First-principles data

low-density amorphous structure of InGaZnO4 at 5.53 grams per cubic centimetre, Zn atom (bonded to 4 O; 3.32 Å from the defect) at an O vacancy holding one H (charge -1; as H on metal; the missing O was bonded to 1 In, 1 Ga and 2 Zn; nearest metals Zn at 1.9 Å, Ga at 1.9 Å, In at 2.3 Å, Zn at 2.4 Å and Ga at 3.5 Å) | r²SCAN (remark: not checked against measurements; a learned potential made the glass; it may ionize in a larger cell; metals trap two of the electrons, and in HSE06 such forms are almost never as stable as charge +1; without the cell's charged background, about 0.2 eV higher per unit of positive charge; with the core hole its sign may differ) | initial-state Zn 1s core-level binding energy shift relative to the Zn average in the defect-free film: -0.04 eV | defect-induced initial-state shift in the Zn 1s binding energy of the same atom: -0.06 eV